LaYTaNbO8 (C2) by SevenNet-0 (machine-learned potential) → Hill shear modulus 48.91 GPa, modulus of elasticity (Hill average) 129.7 GPa, ω_max(Γ) of the simulation cell 773.8 1/cm, La2TaNbO8–Y2TaNbO8 mixing energy (C2 endmembers as reference) 10.91 meV atom⁻¹, Poisson's ratio (Hill) 0.326, longitudinal wave velocity of the polycrystalline aggregate 5.405 km/s
ordered Hf0.75Zr0.25Se1.25Te0.75 (P1), Ti_Hf defect (next to 4 Se and 2 Te), 1 of 6 replaced by r2SCAN+D3(BJ) → cell length a 3.802 angstrom, b lattice parameter 6.617 angstrom, lattice parameter c 13.52 angstrom, ⟨d_NN⟩ (dopant site, 6-fold coordination) 2.669 angstrom, change in cell volume per atom -1.648 %
Ba2CaPt7B2 (C2/m), neutral Pt interstitial, 36-atom cell by DFT-r2SCAN → density of electronic states g(E) within roughly 0.4 eV on either side of the Fermi level 0.266 states/eV per atom
Sc2Pt5Zn (Pbam), (100) slab, film 13.9 angstroms in thickness by r2SCAN+SOC → density of electronic states g(E) within roughly 0.2 eV on either side of the Fermi level 0.295 states/eV per atom
Sb3Se4 (R-3m) by DFT (LDA) (remark: without LO-TO splitting) → highest phonon wavenumber at q = 0 (without LO–TO splitting) 175 1/cm
Zr5Rh4Cu (P4/mmm) by DFT-HSE06 → calculated band gap E_g 0.0 eV
ordered Hg0.6Zn0.4Te (I-4m2), (100) slab, film 8.9 angstroms in thickness by MACE-MPA-0 (machine-learned potential) → specific surface energy 0.1 J/m2
CaSnTeO6 (P312) by MACE-MPA-0+D3(BJ) (machine-learned potential) (remark: without LO-TO splitting) → highest phonon wavenumber at q = 0 (without LO–TO splitting) 654 1/cm
In5GaP2As4 (P3m1), neutral As-on-P antisite (next to 3 Ga and 1 In), 48-atom cell, from the pure elements by DFT-PBEsol → formation enthalpy -0.1 eV
WC-type VN by N12 → density of electronic states g(E) within roughly 0.4 eV on either side of the Fermi level 0.267 states/eV per atom
ScAlNb2O8 (Cm), Nb_i[0] defect, 36 atoms per supercell by PBEsol+DMFT → maximum long-time d-shell magnetic moment in the paramagnetic phase 0.741 μ_B, highest instantaneous on-site magnetic moment of the d electrons 1.560 μ_B
Hf2Nb2CN2 (Imm2), (010) surface, 11.2 Å film by DFT-PBEsol → specific surface energy 1.8 J/m2
K2PdF3Cl (Amm2), Cu_Pd defect, 1 of 4 replaced by DFT-r2SCAN → calculated energy gap between occupied and unoccupied states 1.635 eV
ordered Cd0.5Zn0.5S0.75Te0.25 (Pm) by DFT-r2SCAN → cell length a 6.735 angstrom, b lattice parameter 4.112 angstrom, lattice parameter c 7.092 angstrom
AgCu5 (Cmmm), (010) slab, film 5.5 angstroms in thickness by DFT-r2SCAN → density of electronic states g(E) within roughly 0.2 eV on either side of the Fermi level 0.342 states/eV per atom
TiMoSe2Te2 (P3m1) by r2SCAN+rVV10 → density of electronic states g(E) within roughly 0.4 eV on either side of the Fermi level 0.404 states/eV per atom